We ran MS2 on SnW$_2$MoS$_8$ [P3m1] and found that its calculated smallest direct gap is 1.142 eV.